Compound & Space group & System & measured & Method & Formation enthalpy [eV/atom] \\
\hline
TlAgPbTe$_{2}$ & No. 166 & - & - & r²SCAN+rVV10 & -0.3 \\
InBr & Cmcm & - & formation enthalpy -175.3 kJ/mol (298 K) & r2SCAN meta-GGA & -0.8 \\
RbPaSe$_{3}$ & No. 185 & non-spin-polarized & - & r²SCAN+rVV10 & -1.5 \\
LiThGeF7 & P1 & - & - & r2SCAN meta-GGA & -3.5 \\
UPtAs & No. 194 & - & - & r2SCAN meta-GGA & -1.0 \\
FeSbF$_{8}$ & No. 12 & - & - & r2SCAN meta-GGA & -2.4 \\
KPbCl$_{3}$ & No. 62 & - & - & r²SCAN+rVV10 & -1.8 \\
K$_{3}$SeS$_{2}$ & No. 189 & - & - & r²SCAN+rVV10 & -1.1 \\